First-principles data

ordered W₀.₅Mo₀.₅O₃ (Pmc2₁, no. 26), nanosheet, number of layers: 1; rVV10 (remark: doubtful); ionization energy 8.82 eV
Na3VO4 (I-42m), (100) surface, 10.0 Å film; DFT-LDA; ionization energy 5.41 eV